Within transition-state theory on rev-vdW-DF2//r²SCAN+rVV10, the reaction O-Hf(MeCp)2(OMe)* + H2S → O-Hf(MeCp)2(SH)* + MeOH (co-reactant's ligand exchange; following O-H* + Hf(MeCp)2Me(OMe) → O-Hf(MeCp)2(OMe)* + CH4; the grafted Hf is bonded to one O of the surface) on α-cristobalite SiO2(101) with 4.9 single silanols per nm² (1.63 nm² cell) (remark: r2SCAN+rVV10 missed its lab check on barriers; a higher saddle may lie on the way) is found to have a log10 k_ads→TS (k in s⁻¹) at 300 °C of 3.3 and a log10 k_ads→TS (k in s⁻¹) at 400 °C of 4.6.
The reaction AsH2C(CH3)3(g) → AsHC(CH3)3* + H* (dissociative adsorption) at two bonded surface atoms (bare Si and bare Si) on otherwise H-passivated Si(110) surface (lateral cell area of 1.25 nm²) was studied in transition-state theory on HSE06-D3(BJ)//r²SCAN+rVV10 (remark: r2SCAN+rVV10 missed its lab check on barriers), where its log10 k_ads→TS (k in s⁻¹) at 400 °C equals 8.8, its log10 k_ads→TS (k in s⁻¹) at 600 °C equals 9.8, its log10 k_ads→TS (k in s⁻¹) at 800 °C equals 10.4 and its log10 k_ads→TS (k in s⁻¹) at 1000 °C equals 10.9.
The reaction P (adatom) + Si (top layer) → P (top layer) + Si (adatom) (an adatom's exchange into the top layer) on clean Si(001)-2×1 at an in-plane strain of +1.5% (lateral cell area of 2.44 nm²) was studied in transition-state theory on HSE06-D3(BJ)//r²SCAN+rVV10 (remark: not checked against measurements; a bare dimer is flat rather than buckled in some state; on this stretched face a flat dimer may be lower), where its log10 k (k in s⁻¹) at 400 °C equals 6.0, its log10 k (k in s⁻¹) at 600 °C equals 7.6, its log10 k (k in s⁻¹) at 800 °C equals 8.6 and its log10 k (k in s⁻¹) at 1000 °C equals 9.3.
The reaction MoO2Cl2 → MoO2Cl* + Cl* (dissociative adsorption) on clean (101) facet of anatase TiO2 (lateral cell area of 1.16 nm²) was studied in transition-state theory on ωB97M-V//r²SCAN+rVV10 (remark: r2SCAN+rVV10 missed its lab check on barriers; a lower path may exist), where its log10 k_ads→TS (k in s⁻¹) at 100 °C equals 7.6, its log10 k_ads→TS (k in s⁻¹) at 200 °C equals 8.6, its log10 k_ads→TS (k in s⁻¹) at 300 °C equals 9.3 and its log10 k_ads→TS (k in s⁻¹) at 400 °C equals 9.8.
The reaction SiH2Cl2(g) → SiHCl2* + H* (dissociative adsorption) at the two atoms of one dimer (bare Si and bare Si) on clean Si(001)-2×1, with one Sn atom just under the site (2.36 nm² cell) was studied in transition-state theory on HSE06-D3(BJ)//r²SCAN+rVV10 (remark: r2SCAN+rVV10 missed its lab check on barriers), where its log10 k_ads→TS (k in s⁻¹) at 800 °C equals 11.4 and its log10 k_ads→TS (k in s⁻¹) at 1000 °C equals 11.5.
Within transition-state theory on r²SCAN+rVV10, the reaction As (second layer) + Si (top layer) → As (top layer) + Si (second layer) (direct exchange between the top two layers; the two bonded atoms swap places directly, with no adatom or vacancy to help) on clean Si(001)-2×1 at an in-plane strain of −1.5% (lateral cell area of 2.29 nm²) (remark: not checked against measurements) is found to have a log10 k (k in s⁻¹) at 400 °C of 5.3, a log10 k (k in s⁻¹) at 600 °C of 7.2, a log10 k (k in s⁻¹) at 800 °C of 8.3 and a log10 k (k in s⁻¹) at 1000 °C of 9.1.
The etch step (*N)2(*NH)Si(SH) + HF(g) + H2O(g) → (*N)2(*NH)SiF + H2O(g) + H2S(g) (HF replacing SH, with H2O as the proton's relay) on β-Si3N4(0001) with 6.0 NH2 and 6.0 NH per nm² (1.50 nm² cell) was studied in transition-state theory on HSE06-D3(BJ)//r²SCAN+rVV10 with a ωB97M-V cluster correction (remark: r2SCAN+rVV10 missed its lab check on barriers; a barrierless path may exist; a higher saddle may lie on the way; a lower adsorbed state, with the proton already passed, may exist), where its log10 of the elementary-step rate constant in s⁻¹ from the adsorbed state at T = 25 °C equals -16.3, its log10 of the elementary-step rate constant in s⁻¹ from the adsorbed state at T = 250 °C equals -4.0 and its log10 of the elementary-step rate constant in s⁻¹ from the adsorbed state at T = 600 °C equals 2.6.
The reaction O-Zr(NMe2)3* + O3 → O-Zr(NMe2)2(NMeCH2-OOOH)* (oxidant's insertion; following O-H* + Zr(NMe2)4 → O-Zr(NMe2)3* + HNMe2; the grafted Zr is bonded to two O of the surface) on hydroxylated m-ZrO2(-111) with 4.5 bridging OH groups per nm² (lateral cell area of 1.33 nm²) was studied in transition-state theory on HSE06-D3(BJ)//r²SCAN+rVV10 (remark: not checked against measurements; a higher saddle may lie on the way; a lower path may exist; an electron probably moves on adsorption; one determinant describes ozone poorly; the surface has already gained unpaired spins), where its log10 k_ads→TS (k in s⁻¹) at 100 °C equals -1.0, its log10 k_ads→TS (k in s⁻¹) at 200 °C equals 2.1, its log10 k_ads→TS (k in s⁻¹) at 300 °C equals 4.2 and its log10 k_ads→TS (k in s⁻¹) at 400 °C equals 5.7.
The reaction SiH3CH3(g) → SiH2CH3* + H* (dissociative adsorption; SiH2CH3 goes to the Ge atom and H to the B atom) at the two atoms of one dimer (bare Ge and bare B) on clean Ge(001)-2×1 (2.56 nm² cell) was studied in transition-state theory on HSE06-D3(BJ)//r²SCAN+rVV10 (remark: r2SCAN+rVV10 missed its lab check on barriers; a barrierless path may exist; a higher saddle may lie on the way; a lower path may exist; the saddle covers only a later part of the step; the saddle may be that of another motion), where its log10 of the rate constant in s⁻¹ from the start of the path at 300 °C equals 11.3, its log10 of the rate constant in s⁻¹ from the start of the path at 400 °C equals 11.5 and its log10 of the rate constant in s⁻¹ from the start of the path at 500 °C equals 11.7.
The reaction SiH2Cl2(g) → SiH2Cl* + Cl* (dissociative adsorption) at the two atoms of one dimer (bare Si and bare Si) on H-precovered Si(001)-(2×1), reaction site excepted, with one C atom in the subsurface directly under the site (lateral cell area of 2.36 nm²) was studied in transition-state theory on rev-vdW-DF2//r²SCAN+rVV10 (remark: r2SCAN+rVV10 missed its lab check on barriers), where its log10 k_ads→TS (k in s⁻¹) at 800 °C equals 11.5 and its log10 k_ads→TS (k in s⁻¹) at 1000 °C equals 11.6.
The reaction N2H4 → NH2* + NH2* (dissociative adsorption) on bare Rh(111) (0.99 nm² cell) was studied in transition-state theory on rev-vdW-DF2//r²SCAN+rVV10 (remark: r2SCAN+rVV10 missed its lab check on barriers; its electronic state is in doubt; r2SCAN+rVV10's magnetism here may be an artefact), where its log10 k_ads→TS (k in s⁻¹) at 100 °C equals 9.0, its log10 k_ads→TS (k in s⁻¹) at 200 °C equals 9.8, its log10 k_ads→TS (k in s⁻¹) at 300 °C equals 10.4 and its log10 k_ads→TS (k in s⁻¹) at 400 °C equals 10.8.
Within transition-state theory on rev-vdW-DF2//r²SCAN+rVV10, the reaction Al (second layer) + Si (top layer) → Al (top layer) + Si (second layer) (direct exchange between the top two layers; the two bonded atoms swap places directly, with no adatom or vacancy to help) on clean Si(001)-2×1 at an in-plane strain of −1.5% (lateral cell area of 2.29 nm²) (remark: not checked against measurements; the reference surface relaxed to a lower form) is found to have a log10 k (k in s⁻¹) at 400 °C of 5.6, a log10 k (k in s⁻¹) at 600 °C of 7.4, a log10 k (k in s⁻¹) at 800 °C of 8.6 and a log10 k (k in s⁻¹) at 1000 °C of 9.4.
The reaction H* + H* → H2(g) (recombinative desorption) at the two atoms of one dimer (Si-H and Si-H) on H-covered 2×1 Si0.5Ge0.5(001) surface (lateral cell area of 2.46 nm²) was studied in transition-state theory on ωB97M-V//r²SCAN+rVV10 (remark: r2SCAN+rVV10 missed its lab check on barriers; one random arrangement of the alloy), where its log10 k (k in s⁻¹) at 400 °C equals -7.9, its log10 k (k in s⁻¹) at 600 °C equals -3.0, its log10 k (k in s⁻¹) at 800 °C equals 0.1 and its log10 k (k in s⁻¹) at 1000 °C equals 2.2.
The reaction O-SiMe2(NMe2)* + H2O → O-SiMe2(OH)* + HNMe2 (co-reactant's ligand exchange; following O-H* + SiMe2(NMe2)2 → O-SiMe2(NMe2)* + HNMe2; the grafted Si is bonded to one O of the surface) on hydroxylated α-Al2O3 substrate, (0001) face, bridging OH site density 15.3 nm⁻² (lateral cell area of 1.37 nm²) was studied in transition-state theory on rev-vdW-DF2//r²SCAN+rVV10 (remark: r2SCAN+rVV10 missed its lab check on barriers), where its log10 k_ads→TS (k in s⁻¹) at 300 °C equals -2.6 and its log10 k_ads→TS (k in s⁻¹) at 400 °C equals -0.5.
Within transition-state theory on r²SCAN+rVV10, the reaction O-H* + HfCl4 → O-HfCl3* + HCl (first ligand exchange) on hydroxylated MgO(111), 13.1 bridging OH/nm² (lateral cell area of 0.91 nm²) (remark: this method missed its lab check on barriers) is found to have a log10 k_ads→TS (k in s⁻¹) at 100 °C of 8.1, a log10 k_ads→TS (k in s⁻¹) at 200 °C of 9.2, a log10 k_ads→TS (k in s⁻¹) at 300 °C of 9.9 and a log10 k_ads→TS (k in s⁻¹) at 400 °C of 10.4.
The reaction H* + H* → H2(g) (recombinative desorption) at two neighbouring top atoms (Ga-H and Ga-H) on H-terminated Al0.25Ga0.75N(0001) (H-covered to 0.75 monolayer, 1.04 nm² periodic surface cell) was studied in transition-state theory on HSE06-D3(BJ)//r²SCAN+rVV10 (remark: r2SCAN+rVV10 missed its lab check on barriers; one random arrangement of the alloy), where its log10 k (k in s⁻¹) at 700 °C equals 0.8, its log10 k (k in s⁻¹) at 900 °C equals 3.2 and its log10 k (k in s⁻¹) at 1100 °C equals 4.9.
Within transition-state theory on RPBE//r²SCAN+rVV10, the reaction AsH2C(CH3)3(g) → AsHC(CH3)3* + H* (dissociative adsorption; AsHC(CH3)3 goes to the Al atom and H to the As atom) at two bonded surface atoms (bare Al and bare As) on AlAs(110) surface without adsorbates (lateral cell area of 1.36 nm²) (remark: r2SCAN+rVV10 missed its lab check on barriers) is found to have a log10 k_ads→TS (k in s⁻¹) at 400 °C of 4.9, a log10 k_ads→TS (k in s⁻¹) at 550 °C of 6.4 and a log10 k_ads→TS (k in s⁻¹) at 700 °C of 7.4.
The reaction SiH2Cl2(g) → SiH2Cl* + Cl* (dissociative adsorption) at the two atoms of one dimer (bare Si and bare Si) on otherwise H-terminated Si0.75Ge0.25(001)-(2×1) (lateral cell area of 2.41 nm²) was studied in transition-state theory on rev-vdW-DF2//r²SCAN+rVV10 (remark: r2SCAN+rVV10 missed its lab check on barriers; one random arrangement of the alloy), where its log10 k_ads→TS (k in s⁻¹) at 800 °C equals 11.3 and its log10 k_ads→TS (k in s⁻¹) at 1000 °C equals 11.4.
The reaction MoCl5 → MoCl4* + Cl* (dissociative adsorption) on uncovered TiN(100) surface (lateral cell area of 1.16 nm²) was studied in transition-state theory on rev-vdW-DF2//r²SCAN+rVV10 (remark: r2SCAN+rVV10 missed its lab check on barriers; its electronic state is in doubt), where its log10 k_ads→TS (k in s⁻¹) at 100 °C equals 1.2, its log10 k_ads→TS (k in s⁻¹) at 200 °C equals 3.7, its log10 k_ads→TS (k in s⁻¹) at 300 °C equals 5.3 and its log10 k_ads→TS (k in s⁻¹) at 400 °C equals 6.4.
Within transition-state theory on rev-vdW-DF2//r²SCAN+rVV10, the reaction Co(C5H5)(CO)* → Co(C5H5)* + CO* (further dissociation; following CoCp(CO)2 → Co(C5H5)(CO)* + CO*; the grafted Co is bonded to three Ru of the surface) on clean Ru(0001) (lateral cell area of 1.01 nm²) (remark: not checked against measurements; a structure isn't fully relaxed; its electronic state is in doubt) is found to have a log10 k (k in s⁻¹) at 100 °C of 7.7, a log10 k (k in s⁻¹) at 200 °C of 8.8, a log10 k (k in s⁻¹) at 300 °C of 9.6 and a log10 k (k in s⁻¹) at 400 °C of 10.1.
Within transition-state theory on r²SCAN+rVV10, the reaction O-H* + AlEt3 → O-AlEt2* + C2H6 (first ligand exchange) on monoclinic HfO2(-111) ALD starting surface with 2.3 terminal hydroxyls and 2.3 bridging hydroxyls (OH) per nm² (lateral cell area of 1.31 nm²) (remark: this method missed its lab check on barriers; other bonds change too) is found to have a log10 k_ads→TS (k in s⁻¹) at 100 °C of 7.5, a log10 k_ads→TS (k in s⁻¹) at 200 °C of 8.5, a log10 k_ads→TS (k in s⁻¹) at 300 °C of 9.2 and a log10 k_ads→TS (k in s⁻¹) at 400 °C of 9.7.
Within transition-state theory on RPBE//r²SCAN+rVV10, the reaction H* + H* → H2(g) (recombinative desorption; both atoms leave one Ge atom) with both atoms from the first of two neighbouring top atoms that aren't dimerised (GeH-H and GeH-H) on (2×1) phase of H-covered Ge(001) (lateral cell area of 2.56 nm²) (remark: r2SCAN+rVV10 missed its lab check on barriers) is found to have a log10 k (k in s⁻¹) at 300 °C of 0.6, a log10 k (k in s⁻¹) at 400 °C of 2.5 and a log10 k (k in s⁻¹) at 500 °C of 4.0.
The etch step *AlCl2 + *Cl → AlCl3(g) (the Al is an adatom, and takes Cl from the terrace) on RuAl(110) at a terrace Cl density of 6.0 per nm² (A = 1.00 nm² per surface cell) was studied in transition-state theory on RPBE//r²SCAN+rVV10 (remark: not checked against measurements; its electronic state is in doubt; r2SCAN+rVV10's magnetism here may be an artefact; the products lie above the transition state), where its log10 k for crossing the barrier at 25 °C (k in s⁻¹) equals 11.6, its log10 k for crossing the barrier at 250 °C (k in s⁻¹) equals 12.1 and its log10 k for crossing the barrier at 600 °C (k in s⁻¹) equals 12.4.
Within transition-state theory on r²SCAN+rVV10, the etch step *NbCl + *Cl → NbCl2(g) (the Nb is an adatom, and takes Cl from the terrace) on Nb(110) with a terrace Cl coverage of 3.3 nm⁻² (A = 1.23 nm² per surface cell) (remark: not checked against measurements; the products lie above the transition state; the saddle may be that of another motion) is found to have a log10 k for crossing the barrier at 25 °C (k in s⁻¹) of 4.8, a log10 k for crossing the barrier at 250 °C (k in s⁻¹) of 8.3 and a log10 k for crossing the barrier at 600 °C (k in s⁻¹) of 10.2.
Within transition-state theory on HSE06-D3(BJ)//r²SCAN+rVV10, the reaction O-H* + GaEt3 → O-GaEt2* + C2H6 (first ligand exchange) on hydroxylated wurtzite ZnO(0001) with 5.6×10¹⁴ cm⁻² bridging OH groups (lateral cell area of 1.08 nm²) (remark: r2SCAN+rVV10 missed its lab check on barriers; the polar slab has an unscreened field) is found to have a log10[k(100 °C)/s⁻¹], starting from an intermediate of -0.2, a log10[k(200 °C)/s⁻¹], starting from an intermediate of 2.5, a log10[k(300 °C)/s⁻¹], starting from an intermediate of 4.3 and a log10[k(400 °C)/s⁻¹], starting from an intermediate of 5.5.
The reaction O-GaMe2* → O-Ga(CH2)* + CH4 (hydrogen transfer between ligands; following O-H* + GaMe3 → O-GaMe2* + CH4; the grafted Ga is bonded to one O and one OH of the surface) on (010)-oriented β-Ga2O3 with a hydroxylated surface, 5.8 terminal and 5.8 bridge-bonded OH per nm² (lateral cell area of 1.37 nm²) was studied in transition-state theory on HSE06-D3(BJ)//r²SCAN+rVV10 (remark: not checked against measurements; a lower path may exist; other bonds change too), where its log10 k (k in s⁻¹) at 100 °C equals -23.7, its log10 k (k in s⁻¹) at 200 °C equals -15.9, its log10 k (k in s⁻¹) at 300 °C equals -10.8 and its log10 k (k in s⁻¹) at 400 °C equals -7.2.
The reaction H* + H* → H2(g) (recombinative desorption) at the two atoms of one dimer (Si-H and Si-H) on H-covered Si0.25Ge0.75(001)-2×1, coherently strained to Si (−3.0% in-plane strain) (lateral cell area of 2.36 nm²) was studied in transition-state theory on HSE06-D3(BJ)//r²SCAN+rVV10 (remark: r2SCAN+rVV10 missed its lab check on barriers; one random arrangement of the alloy), where its log10 k (k in s⁻¹) at 300 °C equals -9.1, its log10 k (k in s⁻¹) at 400 °C equals -5.7 and its log10 k (k in s⁻¹) at 500 °C equals -3.2.
The ligand transfer F* + Si(CH3)4 → CH3* + SiF(CH3)3, which hands CH3 to a top Mg atom (originally bonded to 5 F) on MgF2(110) surface (A = 1.58 nm² per surface cell) was studied in transition-state theory on r²SCAN+rVV10 (remark: this method missed its lab check on barriers), where its log10 k_ads→TS (s⁻¹) at 150 °C, adsorbed state as reactant equals -16.5, its log10 k_ads→TS (s⁻¹) at 250 °C, adsorbed state as reactant equals -10.8 and its log10 k_ads→TS (s⁻¹) at 350 °C, adsorbed state as reactant equals -6.9.
The reaction Ga(CH3)2* → GaCH3* + CH3* (decomposition of an adsorbed fragment; the group's CH3 moves to a surface Ga atom that is bonded to its site, and its Ga atom bonds to a surface As atom that is two bonds from its site) at two bonded surface atoms (Ga-CH3 and As-Ga(CH3)2) on otherwise clean GaAs(110) surface (lateral cell area of 1.35 nm²) was studied in transition-state theory on r²SCAN+rVV10 (remark: this method missed its lab check on barriers; a lower path may exist), where its log10 k (k in s⁻¹) at 400 °C equals 7.8, its log10 k (k in s⁻¹) at 550 °C equals 8.7 and its log10 k (k in s⁻¹) at 700 °C equals 9.4.
The etch step *ZnCl + HCl(g) → *ZnCl-Cl + H (on 1 O) (HCl splitting its H-Cl bond; once the site has reacted with 1 HCl) on clean a-InGaZnO4 surface (at a site with one Zn that starts bonded to O at 1.96, O at 1.97, O at 2.05 and Cl at 2.30 Å, 1.16 nm² cell) was studied in transition-state theory on r²SCAN+rVV10 (remark: not checked against measurements; a barrierless path may exist; one patch of a glass that a learned potential made; the reference surface relaxed to a lower form), where its log10 of the elementary-step rate constant in s⁻¹ from the adsorbed state at T = 25 °C equals 10.5, its log10 of the elementary-step rate constant in s⁻¹ from the adsorbed state at T = 250 °C equals 11.4 and its log10 of the elementary-step rate constant in s⁻¹ from the adsorbed state at T = 600 °C equals 12.0.
Within transition-state theory on RPBE//r²SCAN+rVV10, the reaction Et* → CH2=CH2* + H* (ligand's decomposition on a metal; following C2H6 → Et* + H) on clean Mo(110) (lateral cell area of 1.12 nm²) is found to have a log10 k (k in s⁻¹) at 100 °C of 10.0, a log10 k (k in s⁻¹) at 200 °C of 10.7, a log10 k (k in s⁻¹) at 300 °C of 11.1 and a log10 k (k in s⁻¹) at 400 °C of 11.5.